Task: estimate the r2SCAN result for ordered CuIn0.5Al0.5Se2 [P-3m1].
Answer: directional harmonic mean hole mass ⟨1/mh*⟩⁻¹ 0.624 m_0

Q: What does PBE give for a 2D sheet of ordered Hf0.5Zr0.5S2 (both in-plane lattice constants changed by +1.5%)?
A: The directional harmonic mean hole mass ⟨1/mh*⟩⁻¹ is 0.271 m_0, the strain energy per atom is 5.008 meV per atom and the average in-plane stress (tensile positive) is 1.339 N/m.